Simulation summary

## (0 1 0) La₆NSe₃S₂ surface (space group C2/m), 18.4-Å-thick slab
HSE06 results
calculated bandgap energy: 0.00 eV

## NbSe₂I₂ (space group C2/m), nanosheet, 1L nanosheet
r2SCAN+D3(BJ) results
calculated bandgap energy: 1.36 eV

## Sc2TiB6 (space group P6/mmm), (10-10) surface, 18.5 Å film
HSE06 results
calculated bandgap energy: 0.00 eV

## (0 0 1) AmI₂ surface (space group P2₁/c), 7.6-Å-thick slab
PBEsol results
calculated bandgap energy: 0.42 eV

## SnZnS2 (space group Cm), sheet, 1 layer
HSE06+D3 results
calculated bandgap energy: 2.57 eV

## VTi₃S₈ (space group Immm)
MS-PBEl results
calculated bandgap energy: 0.00 eV

## In₃Yb, film with its surfaces parallel to the (111) planes, ~8 Å thick
HSE06 results
calculated bandgap energy: 0.00 eV

## GaInYLa (space group F4̄3m)
HSE06 results
calculated bandgap energy: 0.00 eV